compound  case  functional  remark  E(heaped or upright) − E(flat-lying) [eV]
a 2-atom Re cluster on bare CoSi2(111), ending in a Si-Co-Si trilayer  unreacted with the surface  r2SCAN+rVV10  this method missed its lab check; rests on an intact structure that is metastable against reacting with the surface  -0.08
a 4-atom Bi cluster on monolayer 1T-SnS2  unreacted with the surface  HSE06+D3(BJ)//r2SCAN+rVV10  the same calculation in r2SCAN+rVV10 missed its lab check  -1.38
a 5-atom Nb cluster on bare cubic TaN(100), distorted  unreacted with the surface  DFT-PBEsol  the same calculation in r2SCAN+rVV10 missed its lab check; rests on an intact structure that is metastable against reacting with the surface; a soft, vacancy-free slab, unlike the real crystal  0.43
Mn_4 on F-terminated TiN(111), F filling every site of the next N layer  unreacted with the surface  DFT-PBEsol  the same calculation in r2SCAN+rVV10 missed its lab check; rests on an intact structure that is metastable against reacting with the surface; an idealized termination  -0.67
Nb_4 cluster on monolayer WS2  unreacted with the surface  r2SCAN+rVV10  this method missed its lab check  -0.80
supported Sn_6 cluster on 1L HfS2 (1T polytype)  unreacted with the surface  DFT-PBEsol  the same calculation in r2SCAN+rVV10 missed its lab check  -0.31
clean TiC(100) surface with an adsorbed Zn_3 cluster  unreacted with the surface  DFT-PBEsol  the same calculation in r2SCAN+rVV10 missed its lab check  0.33
clean GaAs(110) surface with an adsorbed Sb_4 cluster  unreacted with the surface  rev-vdW-DF2  the same calculation in r2SCAN+rVV10 missed its lab check  0.65
adsorbed In3 cluster on otherwise adsorbate-free wurtzite ZnO(10-10)  unreacted with the surface  r2SCAN+rVV10  this method missed its lab check  0.95
3-atom Pd nanocluster on a bare rutile TiO2(110) support  unreacted with the surface  DFT-PBEsol  the same calculation in r2SCAN+rVV10 missed its lab check; depends on the slab's thickness  0.25
Sb_5 cluster on monolayer MoSe2  unreacted with the surface  DFT-PBEsol  the same calculation in r2SCAN+rVV10 missed its lab check  -1.03
a 2-atom Re cluster on bare TaC(100)  unreacted with the surface  RPBE  the same calculation in r2SCAN+rVV10 missed its lab check  2.91
Ag(111)-supported Sn6 cluster  unreacted with the surface  r2SCAN+rVV10  this method missed its lab check  0.32
6-atom Nb nanocluster on the hydroxylated α-Al2O3(0001) surface carrying 15.3 bridging OH per nm²  unreacted with the surface  DFT-PBEsol  the same calculation in r2SCAN+rVV10 missed its lab check; may include a change of the surface itself; rests on an intact structure that is metastable against reacting with the surface; the flat form isn't level  -2.29
Sb5 supported on 4H-SiC(0001) with one H bonded to every surface Si atom  unreacted with the surface  r2SCAN+rVV10  this method missed its lab check  -0.98
supported Ni_3 cluster on 1L PtSe2 (1T polytype)  unreacted with the surface  rev-vdW-DF2  the same calculation in r2SCAN+rVV10 missed its lab check; rests on an intact structure that is metastable against reacting with the surface  0.75
Bi_6/Ge(100)-p(2×2), clean, asymmetric dimers  unreacted with the surface  r2SCAN+rVV10  this method missed its lab check; may include a change of the surface itself  0.44
supported Nb_4 cluster on bare WC(0001), W-terminated  unreacted with the surface  r2SCAN+rVV10  this method missed its lab check  0.89
clean RuO2(110) surface with an adsorbed Ni_6 cluster  unreacted with the surface  RPBE  the same calculation in r2SCAN+rVV10 missed its lab check; rests on an intact structure that is metastable against reacting with the surface; the slab's magnetism may be an artefact  -0.22
Al(111)-supported Bi4 cluster  unreacted with the surface  r2SCAN+rVV10 in VASP  this method missed its lab check  0.68
Ir(111)-supported Re4 cluster  unreacted with the surface  DFT-PBEsol  the same calculation in r2SCAN+rVV10 missed its lab check  1.27
Zn_4 on hydroxylated m-HfO2(-111) (2.3 terminal and 2.3 bridging OH groups per nm²)  unreacted with the surface  DFT-PBEsol  the same calculation in r2SCAN+rVV10 missed its lab check  -0.36
a 2-atom Zn cluster on bare RuAl(110)  unreacted with the surface  r2SCAN+rVV10  this method missed its lab check; the program warned about an electronic state; the slab's magnetism may be an artefact  1.66
Ag_2/β-Si3N4(10-10) with surface NH2 and NH densities of 4.5 and 4.5 nm⁻², respectively  unreacted with the surface  DFT-PBEsol  the same calculation in r2SCAN+rVV10 missed its lab check; may include a change of the surface itself  0.45
Mn_6 cluster on uncovered β-Mo2N(001)  unreacted with the surface  r2SCAN+rVV10  this method missed its lab check; rests on an intact structure that is metastable against reacting with the surface; the slab's magnetism may be an artefact  0.73
clean ZrN(100) surface with an adsorbed Ta_5 cluster  unreacted with the surface  DFT-PBEsol  the same calculation in r2SCAN+rVV10 missed its lab check  -0.21
Au_6 cluster on monolayer MoTe2  unreacted with the surface  HSE06+D3(BJ)//r2SCAN+rVV10  the same calculation in r2SCAN+rVV10 missed its lab check; the flat form isn't level  0.03
cluster of 3 W atoms on α-cristobalite SiO2(101) terminated by 2.4 OSi(CH3)3 and 2.4 OH groups per square nanometer  unreacted with the surface  r2SCAN+rVV10  this method missed its lab check; may include a change of the surface itself; an atom lies within the surface; rests on an intact structure that is metastable against reacting with the surface; the flat form isn't level  -0.07
clean InP(110) surface with an adsorbed Au_4 cluster  unreacted with the surface  DFT-PBEsol  the same calculation in r2SCAN+rVV10 missed its lab check; rests on an intact structure that is metastable against reacting with the surface; the flat form isn't level  0.67
a 6-atom Rh cluster on bare IrO2(110)  unreacted with the surface  r2SCAN+rVV10  this method missed its lab check; the thin slab distorts  -0.13
Cu(100)-supported Re4 cluster  unreacted with the surface  DFT-PBEsol  the same calculation in r2SCAN+rVV10 missed its lab check; the heaped form may be barely stable, or a saddle  1.99
a 6-atom Co cluster on bare AlN(10-10)  unreacted with the surface  DFT-PBEsol  the same calculation in r2SCAN+rVV10 missed its lab check; a larger cell may hold a lower, longer shape; the flat form isn't level  -0.01